DFT results

La₆Pt₃Cd₂As₇ [R3m, No. 160] by DFT-r2SCAN => E_form -1.37 eV atom⁻¹